Simulation summary

alpha-cristobalite SiO2 (101) surface carrying 4.9 × 10¹⁴ single silanols/cm², band of the O-H stretch of hydrogen-bonded OH bonded to Si (one mode per cell) at the reacting site before the step O-HfCl3* + MeNH2 → O-HfCl2(NHMe)* + HCl (earlier: HfCl4 binds at O-H and loses Cl as HCl), simulation cell of 1.6 nm² | PBEsol | avg. bond length (stretching bonds) 0.985 angstrom